Computed values

crystal, symmetry, functional, bulk modulus B [GPa], expt.
BiTaSe4, #8, PET-OMat-S (machine-learned potential), 16, -
Au, Fm-3m, DFT-PBE, 141, bulk modulus 180 GPa (fcc)